Calculated properties

According to PBEsol on HSE06 geometries, a defect pair of substitutional nitrogen on the oxygen site and substitutional hafnium on the yttrium site in cubic Y2O3 [Ia-3, no. 206] (charge -1, spin 1/2, on the Y site with 6 O at a mean 2.28 Å, about C1 symmetry, nucleus: Y with 6 O at 2.24 to 2.36 Å, 3.8 Å from the atom with the most spin) (remark: hardly checked against measurements for such a metal; the orbital term is left out, and may be large; the isotropic part lacks core polarization) has a ⁸⁹Y isotropic hyperfine coupling constant of -29.1 MHz and a ⁸⁹Y dipolar hyperfine coupling constant T (A∥ = A_iso + 2T) of -2.79 MHz.
According to r2SCAN on HSE06 geometries, a defect pair of substitutional yttrium on the zirconium site and substitutional nitrogen on the oxygen site in monoclinic ZrO2 (charge -1, spin 1/2, on the O site with 4 Zr at a mean 2.21 Å, about C1 symmetry, nucleus: Y with 6 O at 2.15 to 2.34 Å and 1 N at 2.46 Å, part of the defect, 2.46 Å from the atom with the most spin) (remark: this charge is never the stable one; the isotropic part lacks core polarization) has a ⁸⁹Y isotropic hyperfine coupling constant of -14.6 MHz and a ⁸⁹Y dipolar hyperfine coupling constant T (A∥ = A_iso + 2T) of -5.87 MHz.
According to DD-PBE0 on HSE06 geometries, a defect pair of substitutional yttrium on the zirconium site and substitutional lanthanum on the hafnium site in HfZrO4 [Pc, no. 7] (polar orthorhombic phase, Hf and Zr in alternate (001) planes, charge -1, spin 1/2, about C1 symmetry, nucleus: Y with 7 O at 2.16 to 2.37 Å, part of the defect, 6.97 Å from the atom with the most spin) (remark: this charge is never the stable one; the defect's images may have set the spin's place; the isotropic part lacks core polarization) has a ⁸⁹Y isotropic hyperfine coupling constant of 0.10 MHz and a ⁸⁹Y dipolar hyperfine coupling constant T (A∥ = A_iso + 2T) of -0.02 MHz.
According to DD-PBE0 on HSE06 geometries, Al on Hf's site next to Y on Hf's site in monoclinic HfO2 [P21/c] (charge -1, spin 1/2, about C1 symmetry, nucleus: Y with 7 O at 2.14 to 2.53 Å, part of the defect, 2.53 Å from the atom with the most spin) (remark: this charge is never the stable one; the isotropic part lacks core polarization) has a ⁸⁹Y isotropic hyperfine coupling constant of -9.81 MHz and a ⁸⁹Y dipolar hyperfine coupling constant T (A∥ = A_iso + 2T) of -2.11 MHz.
According to PBEsol on HSE06 geometries, a defect pair of substitutional yttrium on the germanium site and substitutional yttrium on the germanium site in alpha-quartz GeO2 (charge -1, spin 1/2, about C1 symmetry, nucleus: Y with 7 O at 2.09 to 3.01 Å, part of the defect, 4.74 Å from the atom with the most spin) (remark: this charge is never the stable one; the isotropic part lacks core polarization) has a ⁸⁹Y isotropic hyperfine coupling constant of -1.98 MHz and a ⁸⁹Y dipolar hyperfine coupling constant T (A∥ = A_iso + 2T) of -0.71 MHz.
At the HSE06 hybrid DFT level, F on O's site next to Y on Al's site in α-Al2O3 [R-3c] (charge 0, spin 1/2, about C1 symmetry, nucleus: Y with 6 O at 2.08 to 2.97 Å and 1 F at 2.12 Å, part of the defect and with the most spin) (remark: hardly checked against measurements for such a metal; this charge is never the stable one; the orbital term is left out, and may be large; the isotropic part lacks core polarization) shows a ⁸⁹Y isotropic hyperfine coupling constant of -51.4 MHz and a ⁸⁹Y dipolar hyperfine coupling constant T (A∥ = A_iso + 2T) of -6.46 MHz.
At the PBEsol on HSE06 geometries level, Y on Hf's site next to a vacancy of O in HfSiO4 [I41/amd] (charge 0, spin 1/2, about Cs symmetry, nucleus: Y with 7 O at 2.17 to 2.36 Å, part of the defect, 3.66 Å from the atom with the most spin) (remark: this charge is never the stable one; the isotropic part lacks core polarization) shows a ⁸⁹Y isotropic hyperfine coupling constant of -12.2 MHz and a ⁸⁹Y dipolar hyperfine coupling constant T (A∥ = A_iso + 2T) of -2.45 MHz.